First-principles data

gaseous Mo(iPrCp)2, name: bis(isopropylcyclopentadienyl)molybdenum by ωB97M-V//ωB97X-D3(BJ) (remark: the singlet is spin-contaminated, so the true gap is probably about twice this) → E(singlet) − E(triplet) 0.23 eV
gaseous NiBr⁺, triplet, cation of: nickel monobromide by B2GP-PLYP-D3(BJ)//ωB97X-D3(BJ) (remark: the singlet is spin-contaminated, so the true gap is probably about twice this; a ground state's spin is unsure) → E(singlet) − E(triplet) -0.05 eV
gaseous RhOBr2⁺, triplet, cation of: dibromooxorhodium by r2SCAN-D4//ωB97X-D3(BJ) (remark: the singlet is spin-contaminated, so the true gap is probably about twice this) → E(singlet) − E(triplet) 0.06 eV
gaseous TaCl(NMe2)⁻, triplet, anion of: chloro(dimethylamido)tantalum by r2SCAN-D4//ωB97X-D3(BJ) (remark: the singlet is spin-contaminated, so the true gap is probably about twice this; a ground state's spin is unsure) → E(singlet) − E(triplet) -0.06 eV